Calculated properties

formula; symmetry; system; theory; remark; IP_HSE06 [eV]; E_vac − EC (HSE06) [eV]
orthorhombic perovskite lanthanum scandate(100) surface; -; -; HSE06, as a correction to r2SCAN+rVV10; -; 6.92; 1.06
orthorhombic SrCaPb(100) surface; Pnma; against: Si; HSE06, as a correction to r2SCAN+rVV10; about 0.8 eV more on a face of like energy; 2.31; 1.73